Computed values

Calculations on slip by 1/6[11-2] on (111) in AlSb (F-43m) (in the glide set, beside an intrinsic fault, as in twinning) with DFT (r2SCAN) yield a magnitude of the slip vector of 2.522 angstrom. With DFT (r2SCAN), we obtain for the γ-line for a rigid shift of 1/2[1-10] on the (111) plane of C (carbon) (Fd-3m, no. 227) (shuffle set, free-hole concentration of 10×10²⁰ cm⁻³) a magnitude of the slip vector of 2.517 angstrom. Calculations on slip by 1/2[1-10] on (111) in Ge (Fd-3m) (in the shuffle set, with 10×10²⁰ free holes per cm³) with DFT (r2SCAN) yield a magnitude of the slip vector of 4.014 angstrom. With DFT (r2SCAN), we obtain for slip along [100] on the (001) plane of Ni2Si (dinickel silicide) (Pnma, no. 62) (interplanar spacing at the slip plane 0.64 Å, lattice parameters b < a < c) a magnitude of the slip vector of 4.930 angstrom. Calculations on slip by 1/6[11-2] on (111) in Ru (Fm-3m) (beside an intrinsic fault, as in twinning) with DFT (r2SCAN) yield a magnitude of the slip vector of 1.546 angstrom. With DFT (r2SCAN), we obtain for the γ-line for a rigid shift of 1/3[20-2-1] on the (01-12) plane of Ga2O3 (gallium(III) oxide) (R-3c, no. 167) (cut between adjacent atomic planes with a spacing of 1.43 Å) a magnitude of the slip vector of 7.295 angstrom. With DFT (r2SCAN), we obtain for the γ-line for a rigid shift of 1/3[2-1-10] on the (01-10) plane of VSi2 (vanadium disilicide) (P6222, no. 180) (cut between adjacent atomic planes with a spacing of 0.64 Å) a magnitude of the slip vector of 4.529 angstrom. Calculations on slip by 1/2[1-10] on (111) in Si (Fd-3m) (in the glide set) with DFT (r2SCAN) yield a magnitude of the slip vector of 3.850 angstrom. With DFT (r2SCAN), we obtain for the γ-line for a rigid shift of 1/2[1-10] on the (111) plane of ZnS (zinc sulphide) (F-43m, no. 216) (shuffle plane, 3% compression along the slip-plane normal, work done against that constant stress included) a magnitude of the slip vector of 3.812 angstrom. Calculations on slip by 1/2[1-10] on (111) in BAs (F-43m) (in the shuffle set, under 2% tensile biaxial strain in the plane) with DFT (r2SCAN) yield a magnitude of the slip vector of 3.451 angstrom. With DFT (r2SCAN), we obtain for slip by 1/3[-1-123] on (11-22) in CdS (P63mc) (between atomic planes 1.34 Å apart) a magnitude of the slip vector of 7.944 angstrom. With DFT (r2SCAN), we obtain for the γ-line for a rigid shift of 1/6[11-2] on the (111) plane of ZnTe (zinc telluride) (F-43m, no. 216) (glide set, ε_xx = ε_yy = +2% with z along the slip-plane normal) a magnitude of the slip vector of 2.546 angstrom. With DFT (r2SCAN), we obtain for the γ-line for a rigid shift of 1/2[1-10] on the (111) plane of ZnSe (zinc selenide) (F-43m, no. 216) (shuffle-type slip, both in-plane axes shortened by 2%) a magnitude of the slip vector of 3.927 angstrom. With DFT (r2SCAN), we obtain for slip by 1/2[11-1] on (112) in Nb (Im-3m) a magnitude of the slip vector of 2.861 angstrom.